First-principles data

- Hg16Cd16O31Se [#8]: r²SCANh ΔE_f -0.81 eV per atom
- Nb12InSn3 [#47]: PBEsol ΔE_f -0.16 eV per atom
- Sm2Ir2Ge(001) slab [#71]: r²SCAN vacuum work function 2.20 eV
- BaSc2Te4(101) slab [#62]: r²SCAN+rVV10 surface energy per unit area 0.67 J/m²